crystal & symmetry & case & functional & remark & E_form [eV] \\
\hline
MoTa5W6 & Immm & neutral W monovacancy (next to 2 Mo and 6 Ta), 24-atom cell, from the pure elements & optPBE-vdW & doubtful: it includes the strain energy of another functional's geometry & 3.2 \\
SSc2 & P63mc & neutral N interstitial defect, 24-atom cell, Sc-rich & PBEsol & - & -3.9 \\
Ag3C6CdN6Rb & P312 & neutral Li interstitial defect, 34-atom cell, from the pure elements & mBEEF & doubtful: it includes the strain energy of another functional's geometry & -0.3 \\
C4V3Zr & R-3m & neutral vanadium monovacancy (site 1 of 2), 32-atom cell, from the pure elements & LDA & doubtful: it includes the strain energy of another functional's geometry & 6.5 \\